{"formula": "CoMn3Se4", "sg": "I-42m, #121", "xc": "r2SCAN+rVV10", "V/N [Å³/atom]": 23.6}
{"formula": "O3SiSn", "sg": "R3m, #160", "xc": "DFT (PBE)", "V/N [Å³/atom]": 10.4}